## InGaSb2 [Cm]
AM05 results
remark: doubtful
⟨vF⟩: 9.175 10⁵ m/s

## NbIr [Pmma], on the lattice of WIr
r2SCAN results
remark: doubtful
⟨vF⟩: 4.640 10⁵ m/s

## Mn2PBr [P3m1, no. 156]
rev-vdW-DF2 results
⟨vF⟩: 1.753 10⁵ m/s
highest spin magnetic moment among all atomic sites: 3.477 μB

## intermetallic Cd3In [Immm, no. 71], +1.6% axial strain in the [100] direction
PBE+D3(BJ) results
remark: doubtful
⟨vF⟩: 11.62 10⁵ m/s
ΔE vs. the undeformed cell: 1.403 meV per atom

## intermetallic LiCuIn2 [F-43m, no. 216]
revPBE results
remark: doubtful
⟨vF⟩: 10.91 10⁵ m/s

## Cd2SSe [R-3m, no. 166]
LDA results
⟨vF⟩: 3.596 10⁵ m/s
Hill-averaged shear modulus GH: 35.90 GPa
isotropic Young's modulus in the Voigt–Reuss–Hill (VRH) scheme: 93.81 GPa
elastic tensor component C11: 125.2 GPa
elastic tensor component C12: 56.84 GPa
elastic tensor component C13: 60.32 GPa

## InSb [P4/nmm], on the lattice of InBi
vdW-DF-cx results
⟨vF⟩: 5.852 10⁵ m/s

## ZrN [P63/mmc], +1% uniaxial strain along [0001]
PBEsol results
remark: doubtful
⟨vF⟩: 4.739 10⁵ m/s